First-principles data

Task: estimate the LAK on r2SCAN geometries result for an In atom (neighbours O at 2.06, 2.11, 2.11, 2.17 and 2.20 Å; H at 2.06 Å; nearest metal Zn at 3.17 Å; 2.06 Å from the defect) at interstitial H (charge 0; as H on metal; nearest metals Zn at 1.7 Å, In at 2.1 Å, Ga at 2.7 Å, Zn at 2.8 Å and Ga at 3.0 Å) in a-InGaZnO4 (cooling rate 270 K/ps) (remark: a learned potential made the glass; the structure isn't a minimum in HSE06; the isotropic part lacks core polarization; this form is never the stable one in HSE06).
Answer: isotropic hyperfine interaction with the indium-115 nucleus -212 MHz, weakest principal hyperfine coupling to the indium-115 nucleus -188 MHz, principal ¹¹⁵In hyperfine coupling constant of intermediate magnitude -221 MHz and principal ¹¹⁵In hyperfine coupling constant of greatest magnitude -228 MHz